DFT results

According to DFT-r2SCAN, VGaF6 in R-3 (+0.75% biaxial strain in the (0001) plane) has a net moment of 0.25 μB per atom.
At the DFT-HSE06 level, CaSnTe2 in P4/mmm shows a calculated smallest direct gap of 0.649 eV.
At the DFT-PBEsol level, Al5N3PAs in No. 44 shows a lowest optical phonon at the zone centre (negative if imaginary) of 71.88 cm⁻¹.
At the DFT (LDA) level, the hafnium zirconium platinum sulfide HfZrPtS6 in No. 156 shows a hole mass (harmonic mean over directions) of 0.958 m_e, a shear modulus (Hill average) of 38.54 GPa, a Young's modulus (Hill average) of 93.76 GPa, an elastic constant C11 of 170.2 GPa and an elastic constant C12 of 41.05 GPa.
At the DFT-PBEsol level, YZr2Au in P4mm (on the lattice of YZr2Ni) shows a density of states within about 0.2 eV of the Fermi level of 0.919 states/eV per atom, a mean Fermi velocity of 2.978 10⁵ m/s, a Drude plasma energy (mean over directions) of 4.015 eV, a Drude plasma energy (in the basal plane) of 4.168 eV, a Drude plasma energy (along c) of 3.690 eV and a resistivity times mean free path, ρλ (mean over directions) of 12.28 10⁻¹⁶ Ω m².
At the DFT-PBEsol level, Pb2HfTiO6 in Imm2 (at 12 GPa) (remark: without LO-TO splitting) shows a top optical phonon of 869 cm⁻¹.
At the DFT-HSE06 level, Ga3N2As in I-4m2 shows a volume of 14.6 Å³ per atom.
According to DFT-PBEsol, the yttrium gallium telluride Y2GaTe in No. 166 has an energy of formation of -1.00 eV per atom.
At the SOGGA11 level, ordered CsSnP0.5Sb0.5 in No. 156 shows an elastic constant C13 of 7.31 GPa, an elastic constant C33 of 31.33 GPa, an elastic constant C44 of 9.29 GPa, a Poisson's ratio (Hill average) of 0.225, a longitudinal speed of sound in a polycrystal of 2.574 km/s and a transverse speed of sound in a polycrystal of 1.533 km/s.
At the DFT-HSE06 level, KNaTeBr6 in P312 (+1% uniaxial strain along [11-20]) shows a calculated band gap of 3.28 eV.
At the SG4 level, Cs3SeO4H in No. 215 (remark: without LO-TO splitting) shows a top optical phonon of 811 cm⁻¹.
At the DFT-r2SCAN level, In5P3Sb2 in Imm2 (remark: without LO-TO splitting) shows a top optical phonon of 326 cm⁻¹.